First-principles data

Ba2LaTaO6 in R-3, -0.75% uniaxial strain along [1-100] / r²SCAN (remark: doubtful) / conduction-band effective mass: 0.76 m_e
Li2CaPbCl6 in R3, -3% uniaxial strain along [0001] / HSE06 / theoretical minimum direct band gap: 5.138 eV / E_strained − E_unstrained: 1.895 meV per atom / uniaxial stress σ (positive in tension): -0.723 GPa
MgCo4Zn3 in P4/mmm / HSE06 / magnetic moment: 0.9 μ_B/atom
Mg2ZrAu in I4/mmm / LDA / density of states N(E) averaged over approximately E_F ± 0.2 eV: 0.413 states/eV per atom